DFT results

In in place of one Ti atom 4.2 Å below the Al-terminated γ-TiAl(110) surface, indices of the four-atom cell | RPBE on rescaled rev-vdW-DF2 geometries (remark: the same calculation in rev-vdW-DF2 missed its lab check on pure metals) | substitutional impurity formation energy (μ_In set by gaseous InH3 minus 3/2 H2, μ_Ti by bulk solid Ti): -0.71 eV
surface reaction Ta(CO)4_ads → Ta(CO)3_ads + CO_ads on Al3Ta(110), Al termination | RPBE//rev-vdW-DF2 | activation barrier relative to the adsorbed reactant: 0.38 eV
SiC (space group P6_3mc, no. 186), triple Shockley stacking fault (9,3) on (0001), polytype 6H, Zhdanov numbers along the outward normal of the Si face, one fault per 60 Å | TASK on r2SCAN geometries (remark: not checked against measurements) | computed bandgap narrowing: 0.642 eV | valence-band offset relative to the perfect crystal (positive when the edge is higher): 0.053 eV | conduction band minimum relative to that of the pristine bulk: -0.589 eV
a 3-atom Au cluster on Cu(111), lowest form found, unreacted with the surface | PBEsol (remark: the same calculation in r2SCAN+rVV10 missed its lab check) | energy released per atom when isolated adatoms aggregate into the cluster (positive if exothermic): 0.16 eV | energy to remove one atom from the cluster as an isolated adatom: 0.36 eV | excess energy per atom relative to the bulk metal: 0.25 eV | cluster binding energy per atom with respect to atoms in vacuum (> 0 if bound): 3.48 eV
aqueous Si–N hydrolysis of the Si(NH2)2F-NHSiH3 cluster model of SiN_x with water as the attacking species, no further explicit waters, etchant at 1 mol/L, associative path | r2SCAN-D4/SMD//B3LYP-D4 (remark: this method missed its lab check) | ΔGPC relative to isolated reactants (T = 25 °C): -28.7 kJ mol⁻¹
a 3-atom Ir cluster on Si0.5Ge0.5(100)-(2×1), with one H on each dimer atom, lowest form found, including any reaction with the surface | r2SCAN+rVV10 (remark: this method missed its lab check; may include a change of the surface itself; it reacts with the surface, and a lower structure may well be missing) | energy released per atom when isolated adatoms aggregate into the cluster (positive if exothermic): 1.04 eV | excess energy per atom relative to the bulk metal: 0.96 eV | cluster binding energy per atom with respect to atoms in vacuum (> 0 if bound): 6.62 eV
the gas-phase ligand exchange Ir(acac)(CO)2 + SiCl4 → IrCl(CO)2 + SiCl3OC(CH3)(CHC(CH3)(O)), acac: acetylacetonate | PW6B95-D3(BJ)//ωB97X-D3(BJ) (remark: not checked against measurements) | 298 K enthalpy of the transition structure for elementary step 1 of 2 on the singlet PES relative to infinitely separated reactants: 88.2 kJ mol⁻¹
gas-phase dissociative ionization e⁻ + TiCl3(NHMe) → TiCl3 + NHMe⁺ (rearranged) + 2 e⁻ | PBE0-D3(BJ)//ωB97X-D3(BJ) (remark: not checked against measurements) | thermochemical threshold Eth(0 K): 9.23 eV
OH-terminated amorphous HfO2 (6.7 OH nm⁻²), reaction C5H13O2Si* + H2 → C5H14O2Si + H* at a full inhibitor layer of trimethoxy(propyl)silane (bound by Si(nPr)(OMe)3 + H* → SiC5H13O2* + CH4O; 2.5 per nm²), 1.19 nm² periodic slab model | r2SCAN+rVV10 (remark: this method missed its lab check on layers' densities and losses; one patch of a glass that a learned potential made; the reference surface relaxed to a lower form) | ΔE, separated reactants → adsorbed products: 1.69 eV | ΔE, separated reactants → separated products: 2.33 eV | by-product desorption energy: 0.65 eV
amorphous In-Ga-Zn oxide (In:Ga:Zn = 4:1:1), O atom (bonded to 2 In and 1 Zn; 2.40 Å from the defect) at interstitial H (charge -1; as H on metal; nearest metals In at 1.9 Å, In at 2.2 Å, In at 2.5 Å, In at 2.6 Å and Zn at 3.2 Å) | r²SCAN (remark: not checked against measurements; a learned potential made the glass; usually not the lowest form at this charge; includes a lasting rearrangement of the glass; without the cell's charged background, about 0.2 eV higher per unit of positive charge; with the core hole its sign may differ) | initial-state ΔBE(O 1s) vs. the O mean in the defect-free film: -0.38 eV | initial-state ΔBE(O 1s) vs. the same atom without the defect: -0.26 eV
adsorbed SiF on the (111) surface of rhodium, periodic surface cell of 1.01 square nanometres | r2SCAN+rVV10//rev-vdW-DF2 (remark: the slab's lower magnetic state isn't used) | adlayer formation energy per adsorbate at 1.0 nm⁻², from HF(g), SiH4(g) and H2(g): -3.36 eV | adlayer formation energy per adsorbate at 4.0 nm⁻², from HF(g), SiH4(g) and H2(g): -3.39 eV | adlayer formation energy per adsorbate at 6.0 nm⁻², from HF(g), SiH4(g) and H2(g): -3.38 eV | adlayer formation energy per adsorbate at 7.9 nm⁻², from HF(g), SiH4(g) and H2(g): -3.36 eV | adlayer formation energy per adsorbate at 9.9 nm⁻², from HF(g), SiH4(g) and H2(g): -3.18 eV | adlayer formation energy per adsorbate at 12.9 nm⁻², from HF(g), SiH4(g) and H2(g): -2.72 eV
InGaZnO4 (space group P2/m), Li on Zn's site next to interstitial H, Ga and Zn ordered in rows, charge +1, spin 1/2, about C1 symmetry, nucleus: Li with 1 H at 1.82 Å and 5 O at 1.85 to 2.21 Å, part of the defect, 2.01 Å from the atom with the most spin | DD-PBE0 on HSE06 geometries | isotropic HFCC of ⁷Li: -3.16 MHz | dipolar HFCC A_dip of ⁷Li (A∥ = A_iso + 2A_dip): 2.49 MHz | nuclear quadrupole coupling constant of lithium-7: -0.20 MHz | spin density integrated over the atom's Voronoi cell: -0.005 electrons
Si-I, substitutional Pt dopant neighboring interstitial C, charge -1, spin 1/2, about Cs symmetry, nucleus: Si with 1 C at 1.81 Å and 3 Si at 2.34 to 2.42 Å, 1.81 Å from the atom with the most spin | PBEsol on HSE06 geometries (remark: another electronic state than HSE06's; the isotropic part lacks core polarization) | isotropic hyperfine constant a(²⁹Si): 0.26 MHz | ²⁹Si anisotropic hyperfine parameter b (with A∥ = a + 2b): 0.42 MHz
SiO2 on the polar planes of SiC (4H polytype), Si atom (bonded to 4 C at 1.84 to 1.92 Å; bonded to the added C; 3.2 Å into the 4H-SiC from the interface at the Si face (0001) of 4H-SiC) at interstitial C (charge +1; spin moment 1 μB; 4.3 Å into the 4H-SiC from the interface at the Si face (0001) of 4H-SiC) in a stack | HSE06 ΔSCF (remark: atoms' shifts narrowly missed their lab check; one small model of the interface; the mean of any spin-split line; the frozen core made Si's shifts 12% too large in test molecules) | EB(Si 2p, with defect) − EB(Si 2p, same atom without defect): 0.90 eV
fcc Cu(111) / 3 atomic planes of Ta-terminated WC-type TaN(0001) / fcc Cu(111) junction, stack listed bottom to top, 4:3:4 surface unit cells, maximum strain 0.4%, twist between close-packed rows of successive crystals 30° then 30°, leads twinned | RPBE (remark: the same calculation in r2SCAN missed its lab check; an idealized interface) | work of adhesion between the TaN and the upper Cu: 3.21 J/m2
SrAu2Ge2 (space group I4/mmm, no. 139), r2SCAN-relaxed structure | r2SCAN + spin-orbit coupling | Sharvin conductance per unit area through the (001) plane: 0.594 ×10¹⁵ S/m² | Sharvin conductance per unit area through the (100) plane: 0.474 ×10¹⁵ S/m² | Sharvin conductance per unit area through the (110) plane: 0.457 ×10¹⁵ S/m² | Sharvin conductance per unit area through the (101) plane: 0.493 ×10¹⁵ S/m² | Sharvin conductance per unit area through the (111) plane: 0.474 ×10¹⁵ S/m²
zinc blende AlN with B on 20.8% of the cation sites, stress-free, one quasi-random Al38B10N48 cell | r²SCAN (remark: not checked against measurements) | energy above the wurtzite phase: 50.2 meV per formula unit
polar orthorhombic HfO2 (space group Pca2_1) with 3.12% of the cations replaced by Gd and 1.56% of the anions replaced by F, σ = 0, one Hf31GdO63F SQS supercell, coherent polarization reversal with polar/spacer layer exchange | PBEsol (remark: the same calculation in r2SCAN+rVV10 missed its lab check; another path to the same state is lower; real films switch at far lower fields) | forward intrinsic coercive field (maximum-slope estimate from the switching path): 16.5 MV/cm | backward intrinsic coercive field (maximum-slope estimate from the switching path): 14.7 MV/cm
fluorine-passivated wurtzite ZnO(10-10) with 11.9 fluorine atoms per nm², reaction ZnH* + F* + H2(g) → ZnH2* + HF(g) at a top Zn atom (originally bonded to 4 F and 1 O), in-plane supercell area: 1.34 nm2 | ωB97M-V//r2SCAN+rVV10 (remark: not checked against measurements; a state may be metastable; the surface is metastable, as it has a lower form) | ΔE_uptake of the ligand: 0.67 eV
Mo2N(001) slab (β phase, Mo/N termination) with Mo(NH)(OH) adsorbed | rev-vdW-DF2 | d_min(Mo_ads-Mo_surf): 2.61 angstrom | shortest N–Mo bond length between adsorbate and surface: 2.07 angstrom | shortest O–Mo bond length between adsorbate and surface: 2.16 angstrom | Mo–N bond length in the adsorbate: 1.87 angstrom | N–H bond length in the adsorbate: 1.02 angstrom | Mo–O bond length in the adsorbate: 2.02 angstrom
beta-Si3N4, interstitial O, -2 charge state, excluding phonon scattering by free carriers, isotropic average | HSE06 (partly with r2SCAN force constants) + T-matrix and Boltzmann transport (remark: the same calculation in r2SCAN missed its lab check on dopants that give free carriers; the defect's scattering is probably a little low; this method makes the pure crystal's conductivity far too high; a defect's relative effect may be much too large) | defect density threshold for 10% suppression of κph at room temperature: 8.3e+18 cm⁻³ | defect density threshold for 50% suppression of κph at room temperature: 1.3e+20 cm⁻³
(CH3)2CHNHCH(CH2)CH3 + H channel of gas-phase HNiPr2 dissociation, parent molecule: diisopropylamine | ωB97M-V//ωB97X-D3(BJ) (remark: not checked against measurements) | BDE at 0 K: 4.31 eV
Ru(OH)* + H* -> Ru* + H2O* on ruthenium(10-15) | harmonic transition-state theory on r2SCAN+rVV10//rev-vdW-DF2 (remark: the same calculation in rev-vdW-DF2 missed its lab check on barriers; the saddle is only one stage's, and another may be higher; DFT didn't follow the whole path) | log10 of the forward rate coefficient in s⁻¹ per surface site at 200 °C, for unit coverages of the reactants: -2.9 | log10 of the forward rate coefficient in s⁻¹ per surface site at 300 °C, for unit coverages of the reactants: 0.0 | log10 of the forward rate coefficient in s⁻¹ per surface site at 400 °C, for unit coverages of the reactants: 2.0 | log10 of the site-normalized backward rate constant in s⁻¹ at unit coverages, 300 °C: 7.4
reaction ring-C6* → chain-C6* on Al/Rh-terminated RhAl(110), chain-C6: a chain of bare carbon atoms, ring-C6: a ring of bare carbon atoms | optB88-vdW//rev-vdW-DF2 (remark: not checked against measurements) | reaction energy relative to isolated adsorbed species, without coadsorbate interactions: -1.47 eV